Calculated properties

## hydroxylated (101) face of α-cristobalite SiO2 with 4.9 OH nm⁻² present as single silanols, band of the O-H stretch of hydrogen-bonded OH bonded to Si (the higher in wavenumber of 2 such; one mode per cell) at the reacting site after the step Ge-O-H* + Hf(NMe2)4 → Ge-O-Hf(NMe2)3* + HNMe2 (earlier: GeCl4 binds at O-H and loses Cl as HCl, then H2O replaces the grafted group's Cl with OH, releasing HCl (three times)), computational cell 1.6 nm² in area
rev-vdW-DF2 results
remark: not checked against measurements; the product may have lower forms
IIR per cell (E ⊥ surface): 210 km/mol

## rhombohedral ZnInGaO4 (indium gallium zinc oxide) (space group R3m), point defect Na_Zn, ordered host, 1×10²⁰ defects per cm³ in charge state -1, at 300 K, within the RTA, excluding free-carrier scattering
PBEsol (partly with r2SCAN force constants) + T-matrix and Boltzmann transport results
remark: the same calculation in r2SCAN missed its lab check on dopants that give free carriers; the defect's scattering is probably a little low; the change in the bonds probably reaches beyond the atoms calculated; the real, disordered material conducts heat much less well
phonon mean free path ℓ at which the normalised accumulated κ is 50%: 190 nm

## gaseous TiCl3(Me-amd), name: trichloro(N,N'-dimethylacetamidinato)titanium
ωB97M-V//ωB97X-D3(BJ) results
Ti 3d character of the excess-electron orbital in the relaxed anion: 79 %
Cl 3p character of the excess-electron orbital in the relaxed anion: 12 %
residual weight of the relaxed anion's extra-electron orbital after projecting out the occupied free-atom shells: 8 %
root-mean-square (RMS) radius of the orbital occupied by the extra electron in the geometry-optimized anion: 1.3 Å

## bare (0001)-oriented slab of hexagonal La2O3, S atom (bonded to H and C, and to La of the surface) of intact adsorbed EtSH, at a coverage of 0.83/nm²
PBEsol ΔSCF on r2SCAN+rVV10 geometries results
remark: not checked against measurements; at best metastable, as a reacted form is lower; a little less sure, as it converged slowly
S 2p3/2 binding energy shift vs. S bound to H and C in gaseous EtSH: -0.72 eV

## monoclinic hafnium oxide (space group P21/c), Sr_Hf-W_Hf pair, charge -1, spin 1/2, about C1 symmetry, nucleus: Sr with 7 O at 2.28 to 2.46 Å, part of the defect, 3.32 Å from the atom with the most spin
r2SCAN on HSE06 geometries results
remark: the isotropic part lacks core polarization
isotropic ⁸⁷Sr hyperfine coupling constant: -1.95 MHz
axial hyperfine constant b(⁸⁷Sr) (with A∥ = a + 2b): -0.22 MHz

## amorphous multicomponent oxide with In, Ga and Zn cations in a mole ratio of 5:1:6, In atom (bonded to 5 O at 2.02 to 2.26 Å), sample 7, generated by quenching, no defect introduced
DFT (r2SCAN) results
remark: such values missed their lab check, which had only other elements; a learned potential made the glass
nuclear quadrupole interaction constant C_Q(¹¹⁵In): 180 MHz
ηQ: 0.11

## bilayer of MoSSe (Se-Mo-S from the bottom) on MoSSe (S-Mo-Se from the bottom) sliding from AbA BcB to AbA CaC stacking, layers pressed together at 4 GPa, registry given from bottom to top, anions as capital letters
HSE06-D3(BJ) on r2SCAN+rVV10 geometries results
remark: not checked against measurements
change in the electrostatic potential jump, upper minus lower vacuum: 152.7 mV
half the magnitude of the change in 2D out-of-plane polarization on switching: 0.676 pC/m

## loss of one H atom from adsorbed SiH4 to the Mo(321) surface, leaving SiH3* and H*, at a chlorine precoverage of 7.2 atoms per nm², slab area 1.11 × 10⁻¹⁴ cm² per cell
r2SCAN+rVV10//rev-vdW-DF2 results
remark: the same calculation in rev-vdW-DF2 missed its lab check on clean surfaces' barriers
Ea of the reverse step, with the products adsorbed apart as the reference: 1.69 eV
ETS relative to the gas-phase reactant: -1.11 eV

## XeF2 adsorbed on monolayer WS2 (freestanding), 0.72 intact molecules per nm²
RPBE-D3//r2SCAN+rVV10 results
remark: not checked against measurements
adsorption energy (negative if bound): -0.26 eV

## the reaction Al(CH3O)I* → AlI* + CH3O* on Al-terminated D023-ZrAl3(110)
optB88-vdW//rev-vdW-DF2 results
remark: the same calculation in rev-vdW-DF2 missed its lab check
activation energy (Ea) relative to the adsorbed reactant state: 0.71 eV

## reaction HCHO* → CH2* + O* on Ru(0001) precovered with 1.3 hfac per nm², 1.59 nm² cell, hfac: hexafluoroacetylacetonate
RPBE//rev-vdW-DF2 results
remark: the clean surface's cell may differ in width
ETS(covered) − ETS(clean), both relative to the gas phase: 0.10 eV

## a-Ga-Zn-O (cation ratio Ga:Zn = 1:1), O atom (neighbours Ga at 1.91 Å (which has 5 O), Zn at 2.01 Å (5 O), Zn at 2.06 Å (4 O), Zn at 2.07 Å (4 O); 2.72 Å from the defect) at an O vacancy (charge 0; the missing O was bonded to 2 Ga and 1 Zn; nearest metals Ga at 1.5 Å, Ga at 1.6 Å, Zn at 2.3 Å, Zn at 3.3 Å and Ga at 3.6 Å), spectral broadening 1 eV, measured ZnO peak used as the energy calibration standard
r2SCAN with half a core hole results
remark: such values missed their lab check; a learned potential made the glass
rising-edge energy at 0.25 Mb in the O K-edge absorption spectrum: 531.64 eV
normalized first moment of the O K-edge XAS spectrum over 528–548 eV: 539.12 eV
oxygen K-edge absorption peak energy (1st of 3 peaks): 534.8 eV
O K-edge NEXAFS peak energy (2nd peak out of 3): 537.9 eV
energy of the 3rd of 3 absorption maxima at the oxygen K edge: 540.6 eV

## Si2Cl6 on Co/Si-terminated CoSi(100) with 2.6 preadsorbed CH2CHCH2 per nm², slab area 1.17 × 10⁻¹⁴ cm² per cell
rev-vdW-DF2 results
remark: this method missed its lab check on clean surfaces; it may split as it lands; an adsorbed state may be short-lived
change in adsorption energy relative to the clean surface (positive = weaker binding): 0.22 eV

## amorphous multicomponent oxide with In, Ga and Zn cations in a mole ratio of 1:2:1, Ga atom (with a share of the trapped electrons; neighbours O at 1.88, 1.89 and 1.93 Å; nearest metal Zn at 2.51 Å; 1.76 Å from the defect) at an O vacancy (charge 0; the missing O was bonded to 2 In and 1 Ga; nearest metals Zn at 1.5 Å, Ga at 1.8 Å, In at 2.2 Å, In at 2.4 Å and In at 3.7 Å)
LAK ΔSCF on r2SCAN geometries results
remark: not checked against measurements; a learned potential made the glass
Ga 2p core-level binding energy shift relative to the Ga average in the defect-free film: -0.27 eV

## OH⁻-mediated Hf–O bond cleavage in the HfF3-OSi(OH)3 cluster model of hafnium silicate in aqueous solution, hydrolytic pathway, 1 M etchant, 3 added explicit waters
r2SCAN-D4/SMD//B3LYP-D4 results
remark: this method missed its lab check; the change with temperature is unreliable; the metal has fewer neighbors than in many solids, so may react far more easily than its film; the metal may hold too few waters; ωB97M-V's barriers on metals are below measured ones; forms with a further bridge, which can be much lower, were left out
log10(k_Eyring/s⁻¹) per bond at 80 °C with 1 mol/L etchant: 6.0

## a free-standing (111) film of 6 cation layers cut from monoclinic (P21/c) HfO2, bare, doped with 1 Ti for Hf per 49 Å² cell, dopants in the outermost cation layer
one-shot HSE06 on r2SCAN+rVV10 orbitals and geometries results
remark: not checked against measurements
solution energy E_sol referenced to rutile-phase TiO2 and monoclinic HfO2: -0.027 eV per Ti

## V_C near the interface of Al2O3 on the 4H polytype of SiC, (0001) face, in 4H-SiC, 1.4 Å from Si-face Al2O3/4H-SiC(0001) interface 1, site coordinated by 4 Si
TASK results
remark: one site in one model; shallow levels aren't counted; the defect moves or rebonds away from this site
equilibrium charge state for EF = E_VBM of 4H-SiC: 2 e
thermodynamically stable charge state with the Fermi level at the 4H-SiC CBM: -2 e

## am-Ga2O3, O atom (bonded to 3 Ga; 2.69 Å from the defect) at an O vacancy holding one H (charge +1; as H on metal; the missing O was bonded to 3 Ga; nearest metals Ga at 1.6 Å, Ga at 2.8 Å, Ga at 3.0 Å, Ga at 3.1 Å and Ga at 3.3 Å)
DFT (r2SCAN) results
remark: such values missed their lab check; a learned potential made the glass
C_Q(¹⁷O): 5.67 MHz
ηQ: 0.28

## cubic indium oxide, Mo_In-N_O pair, charge +1, C1 symmetry, local vibrational mode: the 2nd highest of 2, in a phonon gap
RPBE at r2SCAN's lattice results
remark: its lab check passed, but had no case like this; may lie within the host's longitudinal optical band
wave number within the harmonic approximation: 272 cm⁻¹

## bare WC(0001), ending in W, ordered monolayer of the carboxylic acid C19H38O2 (R-COOH → RCOO* + ½ H2, R = octadecyl), packing density 5.47 molecules/nm², 2 per supercell
optB88-vdW on rev-vdW-DF2 geometries results
remark: not checked against measurements; a carboxylate has bent over, and binds through its carbon too
grafting energy per molecule from the vapour onto the ungrafted surface (favourable when negative): -4.23 eV

## single Ag atom adsorbed on Al(111) at a biaxial strain of −3%
DFT (PBEsol) results
remark: the same calculation in r2SCAN+rVV10 missed its lab check on metal adatoms
adatom adsorption energy E_ads (gas-phase atom as zero, negative if bound): -2.337 eV

## gas-phase protolysis MoO2(acac)2 + H2O2 → MoO2(acac)(OOH) + Hacac, Hacac: acetylacetone (enol), acac: acetylacetonate
ωB97M-V//ωB97X-D3(BJ) results
remark: this method missed its lab check on activation energies; the saddle lies below the separated products
enthalpy of activation at 298 K (singlet pathway, from separated reactants): -0.1 kJ/mol

## an O vacancy in amorphous In-Sc oxide (In:Sc = 5:1)
DFT (r2SCAN) results
remark: a learned potential made the glass; probably too shallow; leaves out levels buried in the valence band
site-to-site standard deviation of the filled Kohn-Sham defect level, q = 0: 0.18 eV

## the reactant complex of the gas-phase protolysis WO(CH3O)2F2 + CH3OH → WO(CH3O)3F + HF, singlet
ωB97X-D3(BJ) results
d(H–F) for the bond formed by the reaction: 2.27 Å
H–F Mayer BO (bond made in the reaction): 0.00

## an O vacancy with added 2 H near the interface of Al2O3 on In0.5Ga0.5As(110), 0.3 Å into the amorphous Al2O3 from interface 1, the upper (110) face of In0.5Ga0.5As against Al2O3
hybrid DFT (HSE06) results
remark: one site in one model; includes a wider rearrangement of the stack; not checked against measurements
binding energy (positive if bound) relative to 2 separate atoms of interstitial H 6.0 Å into the amorphous Al2O3 (Fermi level at the VBM of In0.5Ga0.5As): 0.91 eV
binding energy (positive if bound) relative to 2 separate atoms of interstitial H 6.0 Å into the amorphous Al2O3 (Fermi level at mid-gap of In0.5Ga0.5As): -0.13 eV
binding energy (positive if bound) relative to 2 separate atoms of interstitial H 6.0 Å into the amorphous Al2O3 (Fermi level at the CBM of In0.5Ga0.5As): -1.17 eV

## amorphous In-Ga oxide (In:Ga = 1:5), O atom (bonded to 3 Ga at 1.80 to 1.93 Å), defect-free, quenched sample 7
DFT (r2SCAN) results
remark: such values missed their lab check; a learned potential made the glass
C_Q(¹⁷O): 5.59 MHz
ηQ: 0.61

## sphalerite-type cadmium telluride, Ag_Cd-P_Te pair, charge +2, atom: P with 1 Ag at 2.33 Å and 2 Te at 2.58 Å, part of the defect
HSE06 ΔSCF on r2SCAN geometries results
remark: such values missed their lab check, which had only other elements
P 2p binding energy minus that of phosphorus substituting for tellurium in charge state -1: 2.36 eV

## (2×2) reconstruction of clean InAs(111)B, neutral Al atom on In's site, slab model with a 1.92 nm² lateral cell
rev-vdW-DF2//r2SCAN+rVV10 results
remark: r2SCAN+rVV10 missed its lab check
subsurface segregation energy from layer 6 to layer 2, negative if favored: -0.04 eV
energy of the atom in the fourth layer relative to the sixth layer: 0.08 eV

## near-interface C_Si–H complex in SiO2/Si(001) model 3, located in Si, interface 1 at a distance of 3.6 Å
TASK results
remark: one site in one model; one charge is only metastable; the same calculation in HSE06 missed its lab check
(+1/0) charge transition level above the Si VBM: -0.30 eV

## wurtzite aluminum nitride (space group P63mc), Si_Al-Vac_N pair, charge -3, spin 1/2, about Cs symmetry, nucleus: N with 4 Al at 1.88 to 1.93 Å, 3.8 Å from the atom with the most spin, mean of 2 alike
hybrid DFT (HSE06) results
isotropic part of the nitrogen-14 hyperfine tensor: 11.1 MHz
nitrogen-14 anisotropic hyperfine parameter (A∥ − a)/2: 1.56 MHz
quadrupolar coupling constant CQ for nitrogen-14: 0.07 MHz
local spin population from Voronoi analysis: 0.034 electrons
s-orbital spin population in the atom's PAW sphere: 0.004 electrons
site-projected net spin of p character (PAW sphere): 0.019 electrons

## wurtzite gallium nitride (space group P63mc), Cd_Ga-Sn_Ga pair, charge +1, spin 1/2, about Cs symmetry, nucleus: Ga with 4 N at 1.92 to 1.98 Å, 5.2 Å from the atom with the most spin, mean of 2 alike
DD-PBE0 on HSE06 geometries results
nuclear quadrupole coupling constant (NQCC) of gallium-69: 12.9 MHz
local spin population from Voronoi analysis: 0.003 electrons

## neutral loss of PF3 on electron ionization of gaseous Fe(CO)4(PF3) (products: Fe(CO)4⁺ + PF3 + 2 e⁻)
B2GP-PLYP-D3(BJ)//ωB97X-D3(BJ) results
remark: not checked against measurements; the double hybrid and the other functionals disagree; a ground state's spin is unsure
thermochemical threshold Eth(0 K): 10.98 eV